compound  space group  method  remark  incompressibility [GPa]
Ti2Se3  R-3, rhombohedral  GFN1-xTB (tight binding)  doubtful: it relaxed to a cell whose proportions differ from the given one's by over 8%  59
V2ZnHg3Ga2  Fmmm  DFT (PBEsol)  -  122
BaRh2In  R-3m, rhombohedral  DFT (PBEsol)  -  68
Mg8ScPt6  R-3  DFT (PBEsol)  -  95
SrHOBr  P6_3mc, hexagonal  WC  -  37
VIn2Ga2  Fmmm  MACE-MPA-0 (machine-learned potential)  -  65
TiNb3Co4Cu2  Amm2  PET-OMat-S (machine-learned potential)  -  175
ordered ZnSe0.5Te0.5  I-42m, tetragonal  Stillinger-Weber (force field)  -  72
ordered Cs0.5Rb0.5Ag3Te1.5S0.5  Cm, monoclinic  DFT (PBEsol)  -  13
SnPb2P2Se6  P3, trigonal  DFT (r2SCAN)  -  34
CdHgZn2Te4  P-4m2  PET-OMAD-S (machine-learned potential)  -  44
BaCaAsP  P3m1  DFT (PBEsol)  -  45
Zn2SiO4  P-3m1, trigonal  DFT (PBEsol)  -  139
Ca2MgMoO6  Fm-3m, cubic  DFT (r2SCAN)  -  152
BaCuS2  P4/mmm, tetragonal  DFT (PBEsol)  -  60
CaLaCo4As4  P4/mmm, tetragonal  DFT (r2SCAN)  doubtful  96